First-principles data

Q: What does r²SCAN ΔSCF on r²SCAN+rVV10 geometries give for an I atom (bonded to Ti of the surface; one of 4 alike) of reacted SiI4 (split into Si (on Si and Ti) and 4 × I (on Ti)) on clean C54-TiSi$_{2}$(001) slab (coverage 0.64 × 10¹⁴ cm⁻²) (remark: not checked against measurements; the thin slab distorts; the surface is metastable, as it has a lower form; other products may be lower)?
A: The ΔBE(I 3d5/2) vs. I bonded to Si in SiI$_{4}$(g) (adsorbate-free surface work function Φ added) is -4.02 eV, the I 3d5/2 BE shift, initial-state part (adsorbate-free surface WF added, reference: I bonded to Si in gas-phase SiI$_{4}$) is -1.67 eV and the I 3d5/2 BE shift due to final-state effects, referenced to I bound to Si in SiI$_{4}$ vapor (WF of the adsorbate-free surface added to the BE) is -2.35 eV.

Task: estimate the RPBE//r²SCAN+rVV10 result for the reaction Hf(hfac)2* + 2 F* → Hf vacancy + HfF2(hfac)2(g) at a top Hf atom (originally bonded to 6 F; already out on the surface, 6.3 Å from its lattice site) on fluorine-terminated m-HfO$_{2}$($\bar{1}$11) with a F surface density of 18.3 nm⁻² (on a reconstructed surface, cell area 1.31 nm²) (remark: not checked against measurements; crowded by its periodic images; the surface has many rebuilt forms, and lower ones may exist; the surface is metastable, as it has a lower form).
Answer: E$_{des}$(etch product) -0.05 eV

Q: What does r2SCAN give for a Ga atom (bonded to 4 O; 3.35 Å from the defect) at interstitial H (charge +1; as a hydroxyl; nearest metals Zn at 2.3 Å, Ga at 2.6 Å, Ga at 2.6 Å, Zn at 2.6 Å and Zn at 2.7 Å) in amorphous Ga-Zn oxide (Ga:Zn = 1:1) (remark: such values missed their lab check; a learned potential made the glass)?
A: The ⁷¹Ga quadrupolar coupling constant C_Q is 12.6 MHz and the quadrupolar asymmetry parameter η$_{Q}$ is 0.87.

Q: What does r2SCAN give for the recoil ejection of Ge from the surface of pristine (100)-oriented Si$_{0.5}$Ge$_{0.5}$ surface with p(2×2)-ordered asymmetric dimers (momentum imparted along the outward normal to Ge lying 0.05 Å below the uppermost atom and held to the surface by 3 Ge-Si bonds, 1.22 nm² surface cell at 0 K) (remark: not checked against measurements)?
A: The energy required to fully detach neutral Ge without re-optimisation of any atomic positions is 5.83 eV.

Task: estimate the HSE06 result for Si$_{B}$ in hexagonal boron nitride (at the measured lattice, charge 0, spin 1/2, about C3v symmetry, nucleus: B with 3 N at 1.44 to 1.45 Å, 4.4 Å from the atom with the most spin, mean of 3 alike).
Answer: ¹¹B quadrupolar coupling constant C$_{Q}$ 3.71 MHz, electric field gradient asymmetry parameter 0.01, Voronoi atomic spin population ρ 0.001 electrons and p contribution to the site's PAW-sphere spin magnetisation 0.001 electrons

Q: What does r²SCAN ΔSCF give for a Zn atom (neighbours O at 1.85, 1.93, 2.03 and 2.15 Å; nearest metal Ga at 2.71 Å; 2.89 Å from the defect) at interstitial H (charge +1; as a hydroxyl; nearest metals In at 2.7 Å, Zn at 2.9 Å, In at 3.0 Å, Zn at 3.0 Å and In at 3.0 Å) in In-Ga-Zn oxide (amorphous, 2:2:1 metal atomic ratio) (remark: not checked against measurements; a learned potential made the glass; includes a lasting rearrangement of the glass; without the cell's charged background, about 0.2 eV higher per unit of positive charge)?
A: The Zn 2p BE shift vs. mean Zn BE of the defect-free film is 0.45 eV.

Q: What does HISS + one-dimensional multiphonon theory with HSE06 coupling give for Bi$_{In}$ in InP (indium phosphide) (total magnetization (μB): 0 for q = +2, 1 for q = +1) (remark: other routes probably dominate; such values missed their lab check badly, and real capture can be far faster)?
A: The direct NMP hole capture cross section, 300 K, charge state +1 is 7.6e-20 cm².

Task: estimate the DD-PBE0 on HSE06 geometries result for Mo$_{Al}$ in α-aluminum oxide (charge 0, spin 3/2, about C3 symmetry, nucleus: Al with 6 O at 1.84 to 1.98 Å, 3.53 Å from the atom with the most spin, mean of 3 alike).
Answer: ²⁷Al C$_{Q}$ 2.28 MHz and Voronoi atomic spin population ρ 0.003 electrons

Task: estimate the HSE06 on r²SCAN geometries result for a Ga atom (bonded to 4 O; 2.99 Å from the defect) at interstitial H (charge -1; as a hydroxyl; nearest metals Ga at 2.4 Å, Zn at 2.5 Å, In at 2.6 Å, Zn at 2.8 Å and Zn at 2.8 Å) in In-Ga-Zn oxide (amorphous, 1:3:2 metal atomic ratio) (remark: such values missed their lab check; a learned potential made the glass; metals trap two of the electrons, and in HSE06 such forms are almost never as stable as charge +1).
Answer: ⁷¹Ga quadrupolar coupling constant C_Q 19.1 MHz

Task: estimate the ωB97X-D3(BJ) result for the transition state of the gas-phase ligand exchange RuH3(O)F + SiH4 → RuH4(O) + SiH3F (singlet path).
Answer: length of the Ru-F bond being cleaved 2.07 angstrom, Ru–F Mayer BO (bond being broken) 0.35, length of the Si-H bond being cleaved 1.74 angstrom, Si–H Mayer BO (bond being broken) 0.37, length of the developing ruthenium–hydrogen bond 1.73 angstrom and Mayer's bond order for the nascent ruthenium-hydrogen bond 0.48

Task: estimate the LDA result for rock salt AlN with Be on 4.17% of the cation sites and Si on 4.17% of the cation sites (stress-free, one quasi-random Al44Be2Si2N48 cell) (remark: not checked against measurements).
Answer: cell length a 3.998 angstrom

Task: estimate the r2SCAN result for Zn on Al's site in InAl3As4 in P-43m (an ordered alloy).
Answer: number of unpaired electrons in the 0 charge state 1, number of unpaired electrons in the -1 charge state 0.0 and Zn site-projected magnetic moment inside the PAW augmentation sphere, defect charge 0 0.03 μB

Q: What does HSE06 give for a Si dangling bond (backed by two Si and one Ge, a model of the Pb1 centre) with added S near the interface of SiO$_{2}$/Si$_{0.75}$Ge$_{0.25}$(001) strained to Si (in the Si$_{0.75}$Ge$_{0.25}$, 1.0 Å away from interface 1) (remark: one site in one model; the passivant also bonds to other atoms; its rebonding leaves an atom further out short of a bond; its depth differs with its charge; this method missed its lab check)?
A: The isotropic hyperfine coupling constant A$_{iso}$ of the 73Ge nucleus with the most spin density, charge state 0 is -137.3 MHz.

Q: What does r²SCAN on HSE06 geometries give for the (Zr$_{Al}$–O$_{N}$) defect complex in AlN (aluminum nitride) (charge 0, spin 1, about Cs symmetry, nucleus: Zr with 4 N at 2.10 to 2.69 Å and 1 O at 2.21 Å, part of the defect and with the most spin) (remark: hardly checked against measurements for such a metal; the ground state is unsure; the orbital term is left out, and may be large; the isotropic part lacks core polarization; in a test radical the isotropic part was over 25% off the all-electron value)?
A: The b(⁹¹Zr) (axial hf coupling, A∥ = a + 2b) is -6.45 MHz.

Task: estimate the harmonic transition-state theory on r²SCAN+rVV10//rev-vdW-DF2 result for SiH$_{4}$* decomposition to SiH$_{3}$* and H* on the (111) face of iridium carrying 1.9 acetylacetonate groups per square nanometer (1.61 nm² cell, acac: acetylacetonate) (remark: the same calculation in rev-vdW-DF2 missed its lab check on clean surfaces' barriers; an adsorbed state may be short-lived; it may split as it lands; the path may rise further; only an estimate, as no saddle converged).
Answer: log10(k$_{f}$/s⁻¹) at 200 °C 9.6, log10(k$_{f}$/s⁻¹) at 300 °C 10.0 and log10(k$_{f}$/s⁻¹) at 400 °C 10.2

Q: What does r²SCAN+rVV10 give for the reaction OH(surface) + HBr(g) → Br(surface) + H2O(g) on hydroxylated, reconstructed tetragonal SrTiO$_{3}$(001) with a SrO termination, twofold Sr-bridging OH and lattice OH, following replacement of 3.3 OH per nm² by Br (surface area of 1.21 nm² per cell) (remark: not checked against measurements)?
A: The mean energy of reaction for building up this coverage from zero is -1.07 eV and the mean reaction energy between 1.7 nm⁻² and this coverage is -0.93 eV.